## SrSiAs₂ (space group #122)
AFQMC on cohesion (with the RPA's size correction) results
E_coh (AFQMC): 3.77 eV atom⁻¹
ratio of the correlation contribution to the total cohesive energy: 46 %

## Ca₅ZnO₆ (space group #12)
AFQMC on cohesion (with the RPA's size correction) results
E_coh (AFQMC): 5.16 eV atom⁻¹
ratio of the correlation contribution to the total cohesive energy: 34 %

## Cs₂Se₂O₇ (space group #1)
AFQMC on cohesion (with the RPA's size correction) results
E_coh (AFQMC): 3.60 eV atom⁻¹
ratio of the correlation contribution to the total cohesive energy: 59 %

## ZrSn₂O₄ (space group #139)
AFQMC on cohesion (with the RPA's size correction) results
E_coh (AFQMC): 5.74 eV atom⁻¹
ratio of the correlation contribution to the total cohesive energy: 40 %